HSE06 predicts that B on Al's site next to Zr on Al's site in wurtzite AlN in P63mc (charge -1, spin 1, about Cs symmetry, nucleus: N with 3 Al at 1.83 to 1.85 Å and 1 Zr at 2.40 Å, 2.4 Å from the atom with the most spin) (remark: sensitive to the k-mesh) has an a_iso(¹⁴N) of 3.04 MHz, a ¹⁴N dipolar HFCC A_dip (A∥ = A_iso + 2A_dip) of -0.84 MHz, a C_Q(¹⁴N) of 0.18 MHz, an EFG asymmetry parameter η of 0.50, a Voronoi atomic spin population ρ of 0.100 electrons and an integrated s spin density inside the atomic PAW sphere of 0.002 electrons. PBEsol on HSE06 geometries predicts that a N-on-B antisite defect (NB) in h-boron nitride (at the measured lattice, charge -1, spin 1/2, about Cs symmetry, nucleus: N with 2 B at 1.38 Å, 2.19 Å from the atom with the most spin) (remark: a lower, rearranged state exists) has an a_iso(¹⁴N) of 48.2 MHz, a ¹⁴N dipolar HFCC A_dip (A∥ = A_iso + 2A_dip) of 9.91 MHz and a Voronoi atomic spin population ρ of 0.200 electrons. r2SCAN on HSE06 geometries predicts that a Be substitutional on Ga (BeGa) in gallium(III) nitride (GaN) (charge 0, spin 1/2, about C3v symmetry, nucleus: N with 1 Be at 1.71 Å and 3 Ga at 1.95 to 1.97 Å, 3.31 Å from the atom with the most spin, mean of 3 alike) (remark: in a test radical the isotropic part was over 25% off the all-electron value) has an a_iso(¹⁴N) of 1.92 MHz and a ¹⁴N dipolar HFCC A_dip (A∥ = A_iso + 2A_dip) of 1.30 MHz.